Relaxed structures from a DFT study of S on As's site at the Al core of the 30° Shockley partial in AlAs (F-43m)

They can include metastable forms and reference structures, such as a clean host or a free molecule. Learned potentials proposed many of the starting structures, and made any amorphous part.

The defect in the perfect supercell (Al288As287S, charge +1), relaxed in r2SCAN:
576
Lattice="20.8685 -19.675 0 20.8685 19.675 0 0 0 16.0646" pbc="T T T"
As 20.867 -17.217 0
Al 23.188 -16.396 -0.001
As 16.232 -13.937 -0.001
As 23.187 -13.937 -0.001
Al 18.551 -13.116 0
Al 25.506 -13.118 0
As 11.594 -10.658 0
As 18.55 -10.657 0
As 25.507 -10.657 -0.001
Al 13.913 -9.837 0
Al 20.869 -9.837 0
Al 27.824 -9.841 0.001
As 13.913 -7.378 0
As 20.869 -7.378 0
As 27.823 -7.379 -0.001
Al 9.276 -6.559 0
Al 16.231 -6.557 0
Al 23.187 -6.558 0
Al 30.137 -6.567 0.011
As 9.274 -4.1 0
As 16.232 -4.098 0
As 23.19 -4.098 0
Al 4.637 -3.28 0
Al 11.594 -3.28 0
Al 18.55 -3.278 0
Al 25.505 -3.276 0.001
Al 32.457 -3.275 0.011
As 4.637 -0.821 0
As 11.593 -0.82 0
As 18.549 -0.818 0
As 25.504 -0.819 0
As 39.414 -0.82 0.001
Al 0.002 0.001 -0.001
Al 6.957 -0.001 0
Al 13.912 -0.001 0
Al 20.867 0.001 0
Al 27.817 0.005 0.002
Al 34.788 0.009 0.011
As 6.956 2.459 0
As 13.912 2.46 0
As 20.868 2.46 0
As 27.824 2.461 0
As 34.782 2.461 -0.001
Al 9.275 3.278 -0.001
Al 16.23 3.28 0
Al 23.186 3.28 0.001
Al 30.141 3.279 0.001
Al 37.103 3.281 0.001
As 9.275 5.74 0
As 16.23 5.742 0
As 23.187 5.739 0
As 30.145 5.736 0
Al 11.593 6.556 -0.001
Al 18.551 6.556 0
Al 25.506 6.558 0
Al 32.462 6.559 0
As 11.592 9.022 0.001
As 18.551 9.017 0.001
As 25.507 9.017 0
Al 20.872 9.835 0
Al 27.826 9.836 0
As 20.87 12.296 0.001
As 27.825 12.295 0
Al 16.244 13.108 -0.002
Al 23.19 13.116 0
As 23.184 15.575 0
Al 19.712 -16.393 2.009
As 19.71 -13.935 2.008
As 26.664 -13.938 2.008
Al 15.073 -13.116 2.008
Al 22.029 -13.116 2.008
As 15.073 -10.657 2.008
As 22.029 -10.656 2.007
As 28.982 -10.66 2.009
Al 10.435 -9.838 2.008
Al 17.391 -9.836 2.008
Al 24.347 -9.838 2.008
As 10.435 -7.379 2.008
As 17.391 -7.378 2.008
As 24.348 -7.378 2.007
As 31.299 -7.383 2.012
Al 12.754 -6.558 2.008
Al 19.709 -6.557 2.008
Al 26.664 -6.559 2.01
Al 33.612 -6.567 2.018
As 5.795 -4.1 2.008
As 12.753 -4.099 2.008
As 19.711 -4.098 2.008
As 26.679 -4.1 2.001
As 33.631 -4.106 1.989
Al 8.115 -3.28 2.008
Al 15.072 -3.279 2.008
Al 22.029 -3.278 2.009
Al 28.996 -3.275 2.008
Al 35.946 -3.268 2.018
As 1.157 -0.821 2.007
As 8.115 -0.821 2.008
As 15.072 -0.819 2.008
As 22.028 -0.819 2.008
As 28.986 -0.821 2.004
As 35.944 -0.815 2.012
Al 3.478 -0.001 2.007
Al 10.434 -0.001 2.008
Al 17.389 0.001 2.008
Al 24.344 0.002 2.009
Al 31.304 -0.012 2.007
Al 38.265 0.007 2.012
As 31.308 2.447 2.001
As 3.477 2.458 2.007
As 10.434 2.46 2.007
As 17.389 2.462 2.008
As 24.346 2.46 2.009
As 38.261 2.462 2.009
Al 5.796 3.277 2.008
Al 12.752 3.279 2.007
Al 19.708 3.279 2.009
Al 26.663 3.28 2.009
Al 33.622 3.281 2.01
As 12.752 5.741 2.007
As 19.709 5.739 2.009
As 26.666 5.738 2.009
As 33.622 5.737 2.007
Al 8.114 6.554 2.009
Al 15.068 6.564 2.004
Al 22.028 6.558 2.009
Al 28.984 6.557 2.009
As 15.066 9.031 2.002
As 22.028 9.017 2.009
As 28.985 9.016 2.008
Al 10.43 9.829 2.012
Al 17.391 9.835 2.007
Al 24.348 9.837 2.009
As 17.39 12.297 2.009
As 24.347 12.296 2.009
Al 19.712 13.116 2.007
Al 26.667 13.115 2.008
As 19.695 15.576 2.002
Al 22.022 16.396 2.004
As 20.869 -17.215 4.016
Al 23.189 -16.395 4.016
As 16.233 -13.934 4.016
As 23.187 -13.937 4.016
Al 18.552 -13.114 4.016
Al 25.505 -13.119 4.016
As 11.595 -10.658 4.016
As 18.551 -10.656 4.016
As 25.505 -10.659 4.016
Al 13.914 -9.837 4.016
Al 20.869 -9.836 4.016
Al 27.822 -9.841 4.017
As 13.913 -7.378 4.016
As 20.87 -7.377 4.016
As 27.823 -7.381 4.017
Al 9.275 -6.559 4.016
Al 16.232 -6.557 4.016
Al 23.188 -6.558 4.016
Al 30.137 -6.563 4.021
As 9.274 -4.1 4.016
As 16.233 -4.098 4.016
As 23.195 -4.098 4.014
As 30.146 -4.103 4.015
As 37.099 -4.099 4.018
Al 4.635 -3.28 4.015
Al 11.593 -3.28 4.016
Al 18.551 -3.278 4.017
Al 25.513 -3.278 4.013
Al 32.457 -3.275 4.013
As 4.636 -0.821 4.015
As 11.593 -0.82 4.016
As 18.55 -0.818 4.017
As 25.509 -0.821 4.015
As 32.467 -0.821 4.015
As 39.42 -0.818 4.017
Al 0.004 0.002 4.016
Al 6.956 -0.002 4.016
Al 13.912 0 4.016
Al 20.868 0.001 4.017
Al 27.825 0 4.016
Al 34.783 0.007 4.021
As 6.955 2.458 4.016
As 13.911 2.461 4.016
As 20.868 2.46 4.017
As 27.827 2.457 4.015
As 34.783 2.462 4.016
Al 9.274 3.276 4.016
Al 16.229 3.282 4.015
Al 23.186 3.279 4.017
Al 30.146 3.273 4.013
Al 37.103 3.284 4.017
As 9.274 5.737 4.016
As 16.228 5.745 4.013
As 23.187 5.739 4.017
As 30.146 5.732 4.014
Al 11.591 6.554 4.016
Al 18.548 6.558 4.016
Al 25.506 6.558 4.017
Al 32.463 6.559 4.016
As 11.592 9.016 4.017
As 18.548 9.019 4.016
As 25.506 9.017 4.017
Al 13.909 9.835 4.017
Al 20.868 9.837 4.015
Al 27.826 9.835 4.017
As 13.912 12.297 4.018
As 20.866 12.298 4.016
As 27.825 12.295 4.017
Al 16.231 13.116 4.017
Al 23.188 13.117 4.016
As 23.18 15.576 4.013
Al 18.551 16.4 4.016
Al 19.712 -16.393 6.024
As 19.71 -13.935 6.024
As 26.664 -13.938 6.024
Al 15.073 -13.114 6.024
Al 22.029 -13.116 6.024
As 15.073 -10.656 6.024
As 22.028 -10.657 6.024
As 28.982 -10.66 6.024
Al 10.435 -9.838 6.024
Al 17.392 -9.835 6.024
Al 24.345 -9.838 6.024
As 10.435 -7.379 6.024
As 17.392 -7.377 6.024
As 24.346 -7.379 6.024
As 31.302 -7.382 6.024
Al 12.754 -6.558 6.024
Al 19.711 -6.556 6.024
Al 26.662 -6.56 6.024
Al 33.616 -6.559 6.024
As 5.792 -4.1 6.024
As 12.753 -4.099 6.024
As 19.714 -4.097 6.024
As 26.669 -4.1 6.024
As 33.622 -4.099 6.024
Al 8.113 -3.281 6.024
Al 15.072 -3.279 6.024
Al 22.034 -3.278 6.024
Al 28.983 -3.278 6.024
Al 35.939 -3.274 6.024
As 1.159 -0.82 6.024
As 8.114 -0.821 6.024
As 15.071 -0.819 6.024
As 22.03 -0.819 6.024
As 28.986 -0.821 6.024
As 35.943 -0.818 6.024
Al 3.479 0 6.024
Al 10.433 -0.002 6.024
Al 17.389 0.003 6.024
Al 24.348 0 6.024
Al 31.302 0 6.024
Al 38.263 0.005 6.024
As 3.478 2.459 6.024
As 10.433 2.458 6.024
As 17.388 2.464 6.024
As 24.349 2.458 6.024
As 31.306 2.456 6.024
As 38.261 2.462 6.024
Al 5.797 3.277 6.024
Al 12.751 3.277 6.024
Al 19.707 3.28 6.024
Al 26.667 3.278 6.024
Al 33.623 3.283 6.024
As 12.752 5.738 6.024
As 19.707 5.74 6.024
As 26.667 5.736 6.024
As 33.623 5.74 6.024
Al 8.114 6.554 6.024
Al 15.069 6.557 6.024
Al 22.027 6.559 6.024
Al 28.987 6.553 6.024
As 15.07 9.019 6.024
As 22.026 9.019 6.024
As 28.986 9.012 6.024
Al 10.43 9.832 6.024
Al 17.39 9.836 6.024
Al 24.346 9.837 6.024
As 17.389 12.297 6.024
As 24.345 12.297 6.024
Al 19.71 13.117 6.024
Al 26.665 13.115 6.024
As 19.707 15.576 6.024
Al 22.028 16.397 6.024
As 20.869 -17.215 8.032
Al 23.189 -16.395 8.032
As 16.233 -13.934 8.032
As 23.187 -13.937 8.032
Al 18.552 -13.114 8.032
Al 25.506 -13.119 8.032
As 11.595 -10.658 8.032
As 18.551 -10.656 8.032
As 25.505 -10.659 8.032
Al 13.914 -9.837 8.032
Al 20.869 -9.836 8.032
Al 27.822 -9.841 8.031
As 13.913 -7.378 8.032
As 20.87 -7.377 8.033
As 27.823 -7.381 8.031
Al 9.275 -6.559 8.032
Al 16.232 -6.557 8.032
Al 23.188 -6.558 8.032
Al 30.137 -6.563 8.027
As 9.274 -4.1 8.032
As 16.233 -4.098 8.032
As 23.195 -4.098 8.034
As 30.147 -4.103 8.033
As 37.099 -4.099 8.03
Al 4.635 -3.28 8.033
Al 11.593 -3.28 8.032
Al 18.551 -3.278 8.031
Al 25.513 -3.279 8.035
Al 32.457 -3.275 8.036
As 4.636 -0.821 8.033
As 11.593 -0.82 8.032
As 18.55 -0.818 8.031
As 25.509 -0.821 8.034
As 32.467 -0.821 8.033
As 39.42 -0.818 8.031
Al 0.004 0.002 8.032
Al 6.956 -0.002 8.032
Al 13.912 0 8.032
Al 20.868 0.001 8.031
Al 27.825 0 8.032
Al 34.783 0.007 8.028
As 6.955 2.458 8.032
As 13.911 2.461 8.033
As 20.868 2.46 8.031
As 27.827 2.457 8.034
As 34.783 2.462 8.031
Al 9.274 3.276 8.032
Al 16.229 3.282 8.033
Al 23.186 3.279 8.031
Al 30.146 3.273 8.035
Al 37.103 3.284 8.031
As 9.274 5.737 8.032
As 16.228 5.745 8.035
As 23.187 5.739 8.031
As 30.147 5.732 8.034
Al 11.591 6.554 8.032
Al 18.548 6.558 8.033
Al 25.506 6.558 8.031
Al 32.463 6.559 8.032
As 11.592 9.015 8.031
As 18.548 9.019 8.033
As 25.506 9.017 8.031
Al 13.909 9.835 8.031
Al 20.868 9.837 8.033
Al 27.826 9.835 8.031
As 13.912 12.297 8.03
As 20.866 12.298 8.033
As 27.825 12.295 8.031
Al 16.231 13.116 8.031
Al 23.187 13.117 8.033
As 23.181 15.576 8.035
Al 18.551 16.4 8.032
Al 19.713 -16.393 10.04
As 19.71 -13.935 10.04
As 26.664 -13.938 10.04
Al 15.073 -13.116 10.04
Al 22.029 -13.116 10.04
As 15.073 -10.657 10.04
As 22.029 -10.656 10.041
As 28.982 -10.66 10.039
Al 10.435 -9.838 10.04
Al 17.391 -9.836 10.04
Al 24.347 -9.838 10.04
As 10.435 -7.379 10.04
As 17.391 -7.378 10.04
As 24.348 -7.378 10.041
As 31.299 -7.383 10.036
Al 12.754 -6.558 10.04
Al 19.709 -6.557 10.04
Al 26.664 -6.559 10.038
Al 33.613 -6.567 10.03
As 5.795 -4.1 10.04
As 12.753 -4.099 10.04
As 19.711 -4.098 10.04
As 26.679 -4.099 10.047
Al 8.115 -3.28 10.04
Al 15.072 -3.279 10.04
Al 22.029 -3.278 10.04
Al 28.995 -3.275 10.04
Al 35.946 -3.268 10.03
As 1.157 -0.821 10.041
As 8.115 -0.821 10.04
As 15.072 -0.819 10.04
As 22.028 -0.819 10.04
As 28.987 -0.821 10.044
As 35.944 -0.815 10.036
Al 3.478 -0.001 10.041
Al 10.434 -0.001 10.04
Al 17.389 0.001 10.04
Al 24.344 0.002 10.039
Al 31.304 -0.012 10.041
Al 38.265 0.007 10.036
As 31.308 2.447 10.047
As 3.477 2.458 10.041
As 10.434 2.46 10.041
As 17.39 2.461 10.04
As 24.346 2.46 10.04
As 38.261 2.462 10.039
Al 5.796 3.277 10.04
Al 12.752 3.278 10.041
Al 19.708 3.279 10.04
Al 26.663 3.28 10.039
Al 33.622 3.281 10.039
As 12.752 5.741 10.041
As 19.709 5.739 10.04
As 26.666 5.738 10.04
As 33.622 5.737 10.041
Al 8.114 6.554 10.039
Al 15.068 6.564 10.044
Al 22.028 6.558 10.04
Al 28.984 6.557 10.039
As 15.066 9.031 10.047
As 22.028 9.017 10.039
As 28.985 9.016 10.04
Al 10.43 9.829 10.036
Al 17.391 9.835 10.041
Al 24.348 9.837 10.04
As 17.39 12.297 10.039
As 24.347 12.296 10.04
Al 19.712 13.117 10.042
Al 26.667 13.115 10.04
As 19.695 15.576 10.047
Al 22.022 16.396 10.044
As 33.632 -4.106 10.059
As 20.867 -17.217 12.048
Al 23.188 -16.396 12.049
As 16.232 -13.937 12.049
As 23.187 -13.937 12.049
Al 18.551 -13.116 12.048
Al 25.506 -13.118 12.048
As 11.594 -10.658 12.048
As 18.55 -10.657 12.048
As 25.507 -10.657 12.049
Al 13.913 -9.837 12.048
Al 20.869 -9.837 12.048
Al 27.824 -9.841 12.047
As 13.913 -7.378 12.048
As 20.869 -7.378 12.048
As 27.823 -7.379 12.049
Al 9.276 -6.559 12.048
Al 16.231 -6.557 12.048
Al 23.186 -6.558 12.048
Al 30.137 -6.568 12.037
As 9.274 -4.1 12.048
As 16.232 -4.098 12.048
As 23.189 -4.099 12.048
Al 4.637 -3.28 12.048
Al 11.594 -3.28 12.048
Al 18.55 -3.278 12.048
Al 25.505 -3.276 12.047
Al 32.456 -3.276 12.037
As 4.637 -0.821 12.048
As 11.593 -0.82 12.048
As 18.549 -0.818 12.048
As 25.504 -0.819 12.048
As 39.414 -0.82 12.047
Al 0.002 0.001 12.049
Al 6.957 -0.001 12.048
Al 13.912 -0.001 12.048
Al 20.867 0.001 12.048
Al 27.817 0.005 12.046
Al 34.788 0.009 12.037
As 6.956 2.459 12.048
As 13.912 2.46 12.048
As 20.868 2.46 12.048
As 27.824 2.461 12.048
As 34.782 2.461 12.049
Al 9.275 3.278 12.049
Al 16.23 3.28 12.048
Al 23.186 3.28 12.048
Al 30.141 3.279 12.047
Al 37.103 3.281 12.047
As 9.275 5.74 12.048
As 16.23 5.742 12.048
As 23.187 5.739 12.048
As 30.145 5.736 12.048
Al 11.593 6.556 12.049
Al 18.551 6.556 12.048
Al 25.506 6.558 12.048
Al 32.462 6.559 12.048
As 11.592 9.022 12.047
As 18.551 9.017 12.047
As 25.507 9.017 12.048
Al 20.872 9.835 12.048
Al 27.826 9.836 12.048
As 20.87 12.296 12.047
As 27.825 12.295 12.048
Al 16.244 13.108 12.05
Al 23.191 13.116 12.048
As 23.184 15.575 12.048
As 30.16 -4.107 12.069
As 37.072 -4.106 12.051
As 32.475 -0.834 12.069
Al 13.906 9.842 12.058
As 13.91 12.325 12.051
Al 18.544 16.4 12.058
Al 19.706 -16.401 14.056
As 19.707 -13.941 14.056
As 26.669 -13.932 14.056
Al 15.073 -13.115 14.056
Al 22.027 -13.119 14.056
As 15.072 -10.657 14.056
As 22.027 -10.659 14.056
As 28.992 -10.646 14.056
Al 10.435 -9.838 14.056
Al 17.391 -9.836 14.056
Al 24.345 -9.839 14.056
As 10.435 -7.379 14.056
As 17.391 -7.378 14.056
As 24.347 -7.379 14.056
As 31.306 -7.351 14.056
Al 12.754 -6.558 14.056
Al 19.709 -6.557 14.056
Al 26.662 -6.56 14.056
Al 33.621 -6.569 14.057
As 5.795 -4.1 14.056
As 12.753 -4.099 14.056
As 19.711 -4.098 14.056
As 26.665 -4.1 14.056
S 33.621 -4.099 14.056
Al 8.116 -3.28 14.056
Al 15.072 -3.279 14.056
Al 22.028 -3.278 14.056
Al 28.972 -3.269 14.056
Al 35.95 -3.275 14.056
As 1.159 -0.82 14.056
As 8.115 -0.82 14.056
As 15.071 -0.819 14.056
As 22.027 -0.819 14.056
As 28.979 -0.816 14.056
As 35.916 -0.833 14.056
Al 3.48 0.001 14.056
Al 10.434 -0.001 14.056
Al 17.389 0.001 14.056
Al 24.343 0.002 14.056
Al 31.29 0.008 14.056
Al 38.258 -0.011 14.056
As 38.251 2.448 14.056
As 3.479 2.46 14.056
As 10.434 2.46 14.056
As 17.389 2.462 14.056
As 24.346 2.46 14.056
As 31.304 2.46 14.056
Al 5.799 3.281 14.056
Al 12.752 3.277 14.056
Al 19.708 3.279 14.056
Al 26.662 3.281 14.056
Al 33.622 3.282 14.056
As 12.753 5.74 14.056
As 19.709 5.739 14.056
As 26.665 5.739 14.056
As 33.622 5.738 14.056
Al 8.12 6.563 14.056
Al 15.07 6.557 14.056
Al 22.029 6.557 14.056
Al 28.984 6.557 14.056
As 15.073 9.023 14.056
As 22.029 9.017 14.056
As 28.985 9.016 14.056
Al 10.444 9.841 14.056
Al 17.396 9.831 14.056
Al 24.349 9.837 14.056
As 17.396 12.293 14.056
As 24.347 12.296 14.056
Al 19.718 13.114 14.056
Al 26.667 13.116 14.056
As 19.705 15.574 14.056
Al 22.029 16.397 14.056
As 30.16 -4.106 16.044
As 32.475 -0.833 16.044
As 37.072 -4.106 16.061
Al 13.906 9.842 16.055
As 13.91 12.325 16.062
Al 18.544 16.4 16.055
